Simulation summary

* Bi2O3 (P4/nmm): HSE06 theoretical band gap 1.56 eV [lab value: Bi2O3 (α, monoclinic, P21/c): band gap 2.85 eV]
* Y2MnFeO7 (Imma): r2SCAN+U density 5.38 g/cm³, states at Fermi level 0.165 per eV per atom